Compound; Symmetry; Case; Functional; Remark; Result
BaLiMgSbTe; Pnma; -; HSE06+D3; -; total magnetic moment per atom 0.00 μB per atom
Co2SiZn; P4/mmm; -; r2SCAN; -; total magnetic moment per atom 0.00 μB per atom
TiO(NO3)2; Cmc21; -; r²SCAN+rVV10; -; "crystallographic density Dx 2.60 g/cc; E_compound − E_competing phases 66 meV atom⁻¹; cohesive energy Ec 4.57 eV per atom"
Ni2Pd3; P-3m1; -; r2SCAN; -; "crystallographic density Dx 10.68 g/cc; E_compound − E_competing phases 27 meV atom⁻¹; cohesive energy Ec 4.31 eV per atom; density of states at the Fermi level 0.45 per eV per atom"
AgBi2O6Sb; R3; -; r²SCAN+rVV10; -; volume per atom 14.3 Å³/atom
In2MgN4Sr2; P2_1/m; -; r2SCAN; -; volume per atom 16.4 Å³/atom
F3RbV; P6_3/mmc; -; r2SCAN; -; formation energy -3.02 eV per atom
Ni2O5Si; P2_1/c; -; r²SCAN+U; -; total magnetic moment per atom 0.25 μB per atom
B6C3VY5; P3m1; -; r2SCAN; the magnetic order is undecided; "max. atomic moment 0.30 μ_B; magnetization 0.02 T; spin polarization ratio at the Fermi energy (absolute value) 25 %; magnetic energy difference ΔE = E_other − EFM (lowest-energy other order) 0.0 meV per magnetic atom"
HgReCl6; P-31c; transition: Néel; HSE06 fit to orders; -; HSE06 Weiss constant from a fit to ordered spin states -148 K
Co3GePd3Si2; P-62m; -; r2SCAN; -; "max. atomic moment 1.41 μ_B; magnetization 0.00 T; spin polarization ratio at the Fermi energy (absolute value) 0.00 %; magnetic energy difference ΔE = E_other − EFM (lowest-energy other order) -13 meV per magnetic atom"
CoHO2; R3m; spin-paired calculation; r²SCAN+U; -; "rigidity modulus 67.8 GPa; elastic modulus (E) 177 GPa"